Calculated properties

Within r2SCAN+rVV10, the band of the antisymmetric deformation of CH3 bonded to N (8 modes per cell) at the reacting site after the step Hf-O-H* + SiH(NMe2)3 → Hf-O-SiH(NMe2)2* + HNMe2 (earlier: HfCl4 binds at O-H and loses Cl as HCl, then H2O replaces the grafted group's Cl with OH, releasing HCl (three times)) on α-cristobalite SiO2(101) with 4.9 single silanols per nm² (1.6 nm² cell) (remark: such values missed their lab check in r2SCAN+rVV10; the product may have lower forms) is found to have an intensity-weighted mean harmonic frequency of 1493 1/cm and a harmonic wavenumber ν̃ of the deuterated analogue (D instead of H) of 1071 1/cm.